Simulation summary

According to r²SCAN+rVV10, an isolated Sn adatom on Cu(100) has a distance to the nearest Cu atom (at the easiest hop's saddle) of 2.47 Å, a height above the clean surface's outermost atom (at the easiest hop's saddle) of 2.00 Å, a Bader charge (at the easiest hop's saddle) of 0.31 e and a magnitude of its Hirshfeld spin moment (at the easiest hop's saddle) of 0.00 μB.